Calculated properties

DFT (r2SCAN) run on amorphous In-Ga-Zn-O (In:Ga:Zn = 1:3:6), Zn atom (bonded to 4 O; 3.42 Å from the defect) at interstitial H (charge -1; as a hydroxyl; nearest metals Zn at 2.5 Å, Ga at 2.5 Å, Zn at 2.5 Å, Ga at 2.7 Å and Zn at 3.0 Å) (remark: such values missed their lab check; a learned potential made the glass; metals trap two of the electrons, and in HSE06 such forms are almost never as stable as charge +1; includes a lasting rearrangement of the glass) finished: ⁶⁷Zn NMR quadrupolar coupling parameter C_Q = 16.7 MHz, η (EFG) = 0.78
HSE06 on r2SCAN geometries run on amorphous In-Ga-Zn oxide (In:Ga:Zn = 2:1:3), Zn atom (bonded to 4 O; 2.69 Å from the defect) at an O vacancy holding one H (charge -1; as H on metal; the missing O was bonded to 1 In, 1 Ga and 1 Zn; nearest metals Zn at 1.7 Å, Ga at 1.7 Å, In at 2.3 Å, In at 2.8 Å and Zn at 3.2 Å) (remark: such values missed their lab check; a learned potential made the glass; it may ionize in a larger cell; metals trap two of the electrons, and in HSE06 such forms are almost never as stable as charge +1) finished: ⁶⁷Zn NMR quadrupolar coupling parameter C_Q = 24.3 MHz
LAK on r2SCAN geometries run on amorphous In-Ga-Zn oxide (In:Ga:Zn = 5:1:6), Zn atom (bonded to 4 O; 3.14 Å from the defect) at interstitial H (charge -1; as a hydroxyl; nearest metals Zn at 2.6 Å, In at 2.7 Å, Ga at 2.8 Å, In at 2.9 Å and In at 2.9 Å) (remark: such values missed their lab check; a learned potential made the glass; it may ionize in a larger cell; metals trap two of the electrons, and in HSE06 such forms are almost never as stable as charge +1) finished: ⁶⁷Zn NMR quadrupolar coupling parameter C_Q = 11.2 MHz
LAK on r2SCAN geometries run on amorphous ternary oxide containing indium and zinc in a mole ratio of 1 to 5, Zn atom (with a share of the trapped electrons; neighbours O at 2.00, 2.08 and 2.18 Å; nearest metal Zn at 2.53 Å; 1.83 Å from the defect) at an O vacancy holding one H (charge -1; as H on metal; the missing O was bonded to 4 Zn; nearest metals Zn at 1.7 Å, Zn at 1.8 Å, Zn at 1.9 Å, Zn at 2.1 Å and Zn at 3.2 Å) (remark: such values missed their lab check; a learned potential made the glass; it may ionize in a larger cell; metals trap two of the electrons, and in HSE06 such forms are almost never as stable as charge +1; the sign means little, as η is near 1) finished: ⁶⁷Zn NMR quadrupolar coupling parameter C_Q = -15.8 MHz, η (EFG) = 0.90
HSE06 on r2SCAN geometries run on amorphous ternary oxide containing gallium and zinc in a mole ratio of 1 to 5, Zn atom (bonded to 4 O; 3.23 Å from the defect) at an O vacancy (charge 0; the missing O was bonded to 1 Ga and 2 Zn; nearest metals Ga at 1.5 Å, Zn at 1.5 Å, Zn at 2.2 Å, Zn at 3.2 Å and Zn at 3.6 Å) (remark: such values missed their lab check; a learned potential made the glass) finished: ⁶⁷Zn NMR quadrupolar coupling parameter C_Q = -25.2 MHz
LAK on r2SCAN geometries run on amorphous ternary oxide containing indium and zinc in a mole ratio of 1 to 3, Zn atom (bonded to 4 O at 1.94 to 2.02 Å), melt-quench model no. 6, without defects (remark: such values missed their lab check; a learned potential made the glass) finished: ⁶⁷Zn NMR quadrupolar coupling parameter C_Q = -13.2 MHz
HSE06 on r2SCAN geometries run on amorphous ternary oxide containing gallium and zinc in a mole ratio of 1 to 1, Zn atom (neighbours O at 1.91, 2.00 and 2.05 Å; H at 1.62 Å; nearest metal Zn at 2.82 Å; 1.62 Å from the defect) at an O vacancy holding two H (charge 0; as two H on metals; the missing O was bonded to 2 Ga and 1 Zn; nearest metals Ga at 1.7 Å, Ga at 2.0 Å, Zn at 2.4 Å, Zn at 3.0 Å and Zn at 3.3 Å) (remark: such values missed their lab check; a learned potential made the glass) finished: ⁶⁷Zn NMR quadrupolar coupling parameter C_Q = -17.6 MHz, η (EFG) = 0.29
LAK on r2SCAN geometries run on amorphous Ga-Zn oxide (Ga:Zn = 5:1), Zn atom (bonded to 4 O at 1.89 to 2.08 Å), defect-free, quenched sample 8 (remark: such values missed their lab check; a learned potential made the glass) finished: ⁶⁷Zn NMR quadrupolar coupling parameter C_Q = -26.5 MHz